Computed values

r2SCAN+rVV10 predicts that an N atom (in C10H24N3W; bonded to 2 C and W, and to Hf of the surface) of the adsorbed product of the step O-H* + W(NtBu)2(NMe2)2 → O-W(NtBu)2(NMe2)* + HNMe2 on hydroxylated monoclinic HfO2(-111), with 2.3 terminal OH and 2.3 bridging OH per nm² (coverage 0.76 per nm²) (remark: the product may have lower forms) has a length of the shortest nitrogen–carbon bond of 1.47 Å, a d_max(N–C) of 1.49 Å, a N-W bond distance of 2.08 Å, a N–Hf bond length to the surface of 2.49 Å and a perpendicular height above the outermost heavy atom of the adsorbate-free substrate of 0.7 Å.

r2SCAN ΔSCF on r2SCAN+rVV10 geometries gives a Si atom (in F3Si; bonded to 3 F, and to Ge of the surface) of reacted SiF4 (split into F3Si (on Ge) and F (on Si)) on uncovered (100) face of Si0.5Ge0.5, reconstructed into asymmetric dimers with primitive (2×2) periodicity (coverage 0.82 per nm²) (remark: not checked against measurements; one random arrangement of the alloy; other products may be lower) a Si 2p3/2 chemical shift referenced to the silicon atom bonded to 4 F in the free SiF4 molecule of -4.03 eV, an initial-state component of the Si 2p3/2 binding energy shift with respect to Si coordinated by 4 F atoms in gaseous SiF4 of -0.89 eV and a final-state term of ΔBE(Si 2p3/2) vs. gas-phase SiF4 (reference Si bonded to 4 F) of -3.14 eV.

DFT-PBEsol gives a single Zn adatom at a triangular-microfacet step edge (B step) on the (0001) face of Ti a step attachment energy at the ascending step edge, relative to the terrace (negative if bound to the step) of -0.303 eV.

hybrid DFT (HSE06) predicts that interstitial H next to interstitial H in beta-Si3N4 (P63/m) (net spin 1 μB at charge -1 and 0 μB at charge -2, in a metastable form at charge -2) (remark: one charge is never the lowest (negative U); the pair isn't bound at some charges; such values missed their lab check) has a reorganisation energy λ for q = -1, starting at the q = -2 equilibrium geometry of 2.02 eV, a dimensionless Huang–Rhys coupling constant S for the defect relaxing in charge state -1 from its charge -2 geometry of 41, an effective vibrational energy ħΩ of the charge -1 state along the -1/-2 configuration coordinate of 46 meV, an effective vibrational energy ħΩ of the charge -2 state along the -1/-2 configuration coordinate of 53 meV and a luminescence band width at 0 K for capture of a hole by the defect with charge -2 of 0.80 eV.

r2SCAN+rVV10//rev-vdW-DF2 gives atomic N adsorbed on Rh(111) precovered with 2.5 Me-amd per nm² (1.57 nm² cell, Me-amd: N,N'-dimethylacetamidinate) (remark: the same calculation in rev-vdW-DF2 missed its lab check on clean surfaces; the slab's lower magnetic state isn't used; the clean surface's cell may differ in width) a change in adsorption energy relative to the clean surface (positive = weaker binding) of -0.01 eV.

ωB97X-D3(BJ) predicts that the reaction of Hf(NH2)Cl3 with NH3 to form Hf(NH2)2Cl2 and HCl in the gas phase has a R_Hf–Cl (reacting bond in reactant 1) of 2.34 Å, a MBO of the reacting Hf–Cl bond in reactant 1 of 1.11, a first reactant's Hirshfeld charge on hafnium of 0.70 e, a r(H-N) for the reacting bond of reactant 2 of 1.01 Å and a H–N Mayer bond order in the second reactant (reacting bond) of 1.00.

PBEsol ΔSCF on r2SCAN+rVV10 geometries gives an O atom (bonded to H and C) of intact adsorbed HCOOH on pristine Pd(111) (coverage 0.95 per nm²) (remark: not checked against measurements) an O 1s BE shift (adsorbate-free surface WF added, ref. O bound to H and C in HCOOH gas) of -2.37 eV.

transition-state theory on r2SCAN+rVV10 predicts that the reaction SiCl4 → SiCl3* + Cl* (dissociative adsorption) on bare Ta(110) surface (1.23 nm² cell) (remark: this method missed its lab check on barriers) has a base-10 logarithm of the rate constant (s⁻¹) at 100 °C, with the adsorbed state as the initial state of 11.0, a base-10 logarithm of the rate constant (s⁻¹) at 200 °C, with the adsorbed state as the initial state of 11.3, a base-10 logarithm of the rate constant (s⁻¹) at 300 °C, with the adsorbed state as the initial state of 11.5 and a base-10 logarithm of the rate constant (s⁻¹) at 400 °C, with the adsorbed state as the initial state of 11.7.

r2SCAN+rVV10 on rescaled PBEsol geometries gives a (701) slab of cubic W (Im-3m, No. 229) (unreconstructed, vicinal to (100)) (remark: not checked against measurements) a vacuum work function of 4.2 eV. Experiment gives W (bcc, Im-3m) a work function of 4.55 eV.

optB86b-vdW gives the PtSe2/In2Te3 heterobilayer with polar α-In2Se3-type In2Te3 (2×2 on √3×√3 cells, rotated by 30°, the polar layer strained to fit, the polar layer's dipole towards PtSe2, which lies on its fourfold side) (remark: not checked against measurements) a ΔV (vacuum above minus vacuum below) of 0.646 V.

DFT (r2SCAN) predicts that boron trapped by the aluminum vacancy in trigonal Al3Ni2 (P-3m1, No. 164) (the lowest of the inequivalent Al sites, B next to 6 Ni and 6 Al) (remark: rough, from a coarse k-mesh) has a V_rel of -9.3 Å³.

optB88-vdW//rev-vdW-DF2 gives the reaction Mo5Si3(s) + MoCl4(g) → 2 Mo3Si(s) + SiCl4(g) (remark: this method missed its lab check, putting depositions too far uphill) a reaction energy (electronic) of -1.85 eV, a reaction free energy ΔG(T = 200 °C, pi = 1 bar for each gas) of -1.61 eV, a reaction free energy ΔG(T = 300 °C, pi = 1 bar for each gas) of -1.56 eV and a reaction free energy ΔG(T = 400 °C, pi = 1 bar for each gas) of -1.51 eV.

r2SCAN+rVV10 predicts that a 3-atom Bi cluster on bare InP(110) (unreacted with the surface) (remark: this method missed its lab check) has a heaped or upright minus flat-lying energy difference of 0.78 eV.

rev-vdW-DF2//r2SCAN+rVV10 gives the reaction Mn(acnac)* + Cl* → Mn vacancy + MnCl(acnac)(g) (acnac = 4-iminopent-2-en-2-olate) at a top Mn atom (originally bonded to 5 Cl) on MnCl2(10-14) (1.58 nm² cell) (remark: not checked against measurements) a desorption energy of the volatile etch product of 1.97 eV.

DD-r2SCAN gives a F interstitial defect next to a substitutional Pt atom in Si (net spin 0 μB at charge +1 and 1 μB at charge 0, in a metastable form at charge 0) (remark: it has rearranged away from the named sites) a configuration coordinate displacement ΔQ for the +1/0 transition of 1.73 amu^½ Å and a maximum ionic displacement between the +1 and 0 charge states of 0.09 Å.

hybrid DFT (HSE06) predicts that an O vacancy near the interface of amorphous ZrO2 on amorphous SiO2 (4.1 Å into the amorphous SiO2 from interface 2, at a site bonded to 2 Si) (remark: one site in one model; this method missed its lab check) has an A_iso(29Si) of the atom with the highest spin population, q = +1 of -1046.8 MHz.